DFT results

HSE06 gives yttrium gallium aluminum antimonide (Y3GaAlSb5) (#160) a V/N of 36 A^3/atom.

HSEsol+SOC gives lutetium indium tin oxide (Lu2InSn3O6) (#12) (-2% biaxial strain in the (010) plane) a V/N of 16 A^3/atom.

PET-MAD-S 1.6 (machine-learned potential) predicts that Ba2CN2F2 (P-3m1) has a V/N of 20 A^3/atom.

LDA predicts that sodium lithium lanthanum phosphide (NaLi2LaP2) (#164) has a V/N of 18 A^3/atom.

r2SCAN gives BaYSe2F (#123) (-1% biaxial strain in the (001) plane) a V/N of 27 A^3/atom.

PET-OMat-S (machine-learned potential) gives Al4SnSiTe2 (#82) a V/N of 29 A^3/atom.

r2SCAN gives Ag2YInI6 (R3) a V/N of 38 A^3/atom.

r2SCAN predicts that YRhPO (P4/nmm) has a V/N of 16 A^3/atom.

r2SCAN gives molybdenum dinitride (MoN2) (#187) (+1.5% biaxial strain in the (0001) plane) a V/N of 10 A^3/atom.

r2SCAN gives BaRhIrGa2 intermetallic (#119) a V/N of 21 A^3/atom.

rev-vdW-DF2 gives hafnium titanium oxide (Hf2Ti2O) (#123) a V/N of 16 A^3/atom.

r2SCAN predicts that LuHfSbO6 (P312) has a V/N of 13 A^3/atom.